Ga1 Mg2 Zn3 (Cm, No. 8)
functional: r2SCAN
mean atomic volume: 17.1 Å3/atom